First-principles data

MS2 predicts that P$_\text{C}$ in tungsten hemicarbide (space group Pbcn, No. 60) (1 out of 8) (remark: doubtful: it includes the strain energy of another functional's geometry) has a substitution energy of 2.46 eV.
GGA-PBEsol predicts that a vanadium substitutional on niobium in Ti$_3$NbN (space group R$\bar{3}$m, No. 166) (1 out of 7) has a substitution energy of 0.19 eV.
HSE06 hybrid DFT predicts that S$_\text{O}$ in Ru$_4$Cu$_3$O$_{12}$ (space group Im$\bar{3}$, No. 204) (1 out of 24) has a substitution energy of 1.93 eV.
r2SCAN+SOC predicts that Si$_\text{Ga}$ in BaPd$_3$Ga$_2$ (space group P6/mmm, No. 191) (1 out of 12) (remark: doubtful: it includes the strain energy of another functional's geometry) has a substitution energy of 0.24 eV.
r2SCAN+SOC gives Pb$_\text{Al}$ in ScTiCu$_4$GaAl (space group P4/mmm, No. 123) (1 out of 4) (remark: doubtful: it includes the strain energy of another functional's geometry) a substitution energy of 1.85 eV.
SevenNet-l3i5 (machine-learned potential) gives Pb$_\text{In}$ in In$_2$Ga$_2$PAs$_3$ (space group Amm2, No. 38) (1 out of 8) a substitution energy of 0.87 eV.
r2SCAN meta-GGA predicts that Ti$_\text{V}$ in V$_6$WSi (space group Pm$\bar{3}$, No. 200) (1 out of 24) has a substitution energy of 0.24 eV.
DFT-LDA gives Se$_\text{Te}$ (3-fold site) in Cr$_4$VTe$_8$ (space group P$\bar{3}$m1, No. 164) (1 out of 16) (remark: doubtful: it includes the strain energy of another functional's geometry) a substitution energy of -0.50 eV.
rev-vdW-DF2 predicts that As$_\text{N}$ in SrNbNO$_2$ (space group P4mm, No. 99) (1 out of 8) (remark: doubtful: it includes the strain energy of another functional's geometry) has a substitution energy of 2.37 eV.
HSE06 hybrid DFT predicts that O$_\text{As}$ in InGa$_4$P$_3$As$_2$ (space group I$\bar{4}$m2, No. 119) (1 out of 6) (remark: doubtful: it includes the strain energy of another functional's geometry) has a substitution energy of -0.73 eV.
r2SCAN meta-GGA predicts that P substituting for S in In2S2Se (space group I41md) (1 in 16) has a substitution energy of 2.22 eV.
MS0 gives Ge substituting for Ga (12-fold site) in YCu4Ga6 (space group P-6m2) (1 in 18) (remark: doubtful: it includes the strain energy of another functional's geometry) a substitution energy of 0.55 eV.
r2SCAN+rVV10 gives In$_\text{Hf}$ in cubic hafnium vanadate (space group Pa$\bar{3}$, No. 205) (1 out of 4) a substitution energy of 8.49 eV.
MS-B86bl gives Sc substituting for Ti (12-fold site) in Ti5Co2 (space group P-1) (1 in 20) (remark: doubtful: it includes the strain energy of another functional's geometry) a substitution energy of 0.91 eV.
PET-OMAD-S (machine-learned potential) gives Au$_\text{Zn}$ in BaIrNiZn (space group R3m, No. 160) (1 out of 8) a substitution energy of 0.22 eV.
HSE06 hybrid DFT gives Ag substituting for Mg in MgHgTe2 (space group P3m1) (1 in 9) (remark: doubtful: it includes the strain energy of another functional's geometry) a substitution energy of 2.53 eV.
r2SCAN meta-GGA predicts that Te$_\text{P}$ (next to 4 In) in InGaP$_2$ (space group P$\bar{4}$m2, No. 115) (1 out of 12) has a substitution energy of 1.34 eV.
rev-vdW-DF2 gives Pd$_\text{Pt}$ (4-fold site) in Ca$_2$Pt$_3$AlSi$_4$ (space group C222, No. 21) (1 out of 9) (remark: doubtful: it includes the strain energy of another functional's geometry) a substitution energy of 0.34 eV.
AM05 gives Te$_\text{Se}$ (site 1 of 2) in AuBiOSe (space group P2$_1$, No. 4) (1 out of 8) (remark: doubtful: it includes the strain energy of another functional's geometry) a substitution energy of 0.33 eV.
r2SCAN meta-GGA gives Ga$_\text{Zn}$ in BaCaZnS$_3$ (space group Cmcm, No. 63) (1 out of 6) a substitution energy of 1.37 eV.
MACE-MPA-0 (machine-learned potential) predicts that K substituting for Ag (8-fold site) in Ag2CuAsO4 (space group P1) (1 in 10) has a substitution energy of -2.72 eV.
MACE-MPA-0 (machine-learned potential) predicts that Sr$_\text{La}$ in La$_2$RhPt$_3$Si$_4$ (space group C222, No. 21) (1 out of 6) has a substitution energy of 1.07 eV.
r2SCAN meta-GGA predicts that Ag substituting for Li (next to 6 Cl) in Li4Cl3Br (space group Pm-3m) (1 in 16) has a substitution energy of 3.01 eV.
HSE06 hybrid DFT predicts that H$_\text{N}$ (site 1 of 2) in Nb$_3$CN$_2$ (space group P2$_1$, No. 4) (1 out of 8) has a substitution energy of 2.39 eV.